HSE06+D3 predicts that TiP2O6F2 (space group P-3) has a computed minimum direct energy gap of 4.695 eV.